Calculations on the Li(110)/Pt2Si(101) (ThH2 structure) interface with r2SCAN+rVV10 yield a spacing of 1.55 Å. Calculations on the TiN(001)/In2O3(01−12) (corundum structure) interface with r2SCAN+rVV10 yield a spacing of 1.93 Å. Calculations on the Re(0001)/YF3(001) (β-YF3 structure) interface with r2SCAN+rVV10 yield a spacing of 2.24 Å. Calculations on the Ti(0001)/NaF(001) (rock salt structure) interface with r2SCAN+rVV10 yield a spacing of 2.47 Å. Calculations on the RuAl(110)/Ta2O5(111) (B-type pentoxide structure) interface with r2SCAN+rVV10 yield a spacing of 1.55 Å. Calculations on the Ti(0001)/OsO2(101) (rutile structure) interface with r2SCAN+rVV10 yield a spacing of 0.89 Å. With r2SCAN+rVV10, we obtain for CuAu(101) on SiO2(100) (rutile structure) a spacing of 2.79 Å. With r2SCAN+rVV10, we obtain for the Na(110)/SnO2(110) (rutile structure) interface a spacing of 1.14 Å. Calculations on the Ta(110)/ThO2(110) (fluorite structure) interface with r2SCAN+rVV10 yield a spacing of 2.33 Å. With r2SCAN+rVV10, we obtain for TiN(001) on Mg2SiO4(100) (olivine structure) a spacing of 2.10 Å. Calculations on Al(001) on YF3(111) (β-YF3 structure) with r2SCAN+rVV10 yield a spacing of 1.62 Å. With r2SCAN+rVV10, we obtain for Pd(111) on ScB2(10−11) (aluminium diboride structure) a spacing of 1.87 Å. With r2SCAN+rVV10, we obtain for the Ru(0001)/SnO2(101) (rutile structure) interface a spacing of 1.78 Å. With r2SCAN+rVV10, we obtain for the Cu(111)/NbN(110) (rock salt structure) interface a spacing of 2.16 Å. Calculations on the Co(0001)/YOF(0001) (rhombohedral oxyfluoride structure) interface with r2SCAN+rVV10 yield a spacing of 2.32 Å. With r2SCAN+rVV10, we obtain for the Rh(001)/B-ended NbB2(0001) (aluminium diboride structure) interface a spacing of 1.63 Å. With r2SCAN+rVV10, we obtain for Au(111) on TiO2(110) (rutile structure) a spacing of 2.24 Å. Calculations on Al(111) on TaN(10−11) (ε-TaN structure) with r2SCAN+rVV10 yield a spacing of 1.49 Å. Calculations on Pd(001) on Al-ended LiAlO2(101) (γ-LiAlO2 structure) with r2SCAN+rVV10 yield a spacing of 1.79 Å. Calculations on the Ni(001)/Pd2Si(10−11) (Fe2P structure) interface with r2SCAN+rVV10 yield a spacing of 1.63 Å. With r2SCAN+rVV10, we obtain for the Ni(001)/YAlO3(100) (orthorhombic perovskite structure) interface a spacing of 1.64 Å. Calculations on the Pd(111)/Sc2Si2O7(111) (thortveitite structure) interface with r2SCAN+rVV10 yield a spacing of 2.02 Å. Calculations on the Cu(001)/Al2O3(100) (β-gallia structure) interface with r2SCAN+rVV10 yield a spacing of 2.47 Å. Calculations on the Pt(001)/HfSiO4(100) (zircon structure) interface with r2SCAN+rVV10 yield a spacing of 1.80 Å. Calculations on the NiAl(110)/GaN(10−10) (wurtzite structure) interface with r2SCAN+rVV10 yield a spacing of 2.00 Å. With r2SCAN+rVV10, we obtain for the Ni(001)/LaAlO3(11−20) (rhombohedral perovskite structure) interface a spacing of 1.61 Å. Calculations on the Tl(0001)/Li2CO3(001) (zabuyelite structure) interface with r2SCAN+rVV10 yield a spacing of 2.92 Å. Calculations on the Pb(001)/HfO2(210) (polar orthorhombic hafnia structure) interface with r2SCAN+rVV10 yield a spacing of 2.13 Å. With r2SCAN+rVV10, we obtain for Cu(001) on CaF2(111) (fluorite structure) a spacing of 2.37 Å. With r2SCAN+rVV10, we obtain for Pt(001) on KCl(110) (rock salt structure) a spacing of 2.53 Å. Calculations on Ni(111) on Ti-ended Ti2AlC(0001) (211 MAX structure) with r2SCAN+rVV10 yield a spacing of 2.11 Å. Calculations on Au(001) on La2SiO5(−101) (X1 oxyorthosilicate structure) with r2SCAN+rVV10 yield a spacing of 2.02 Å.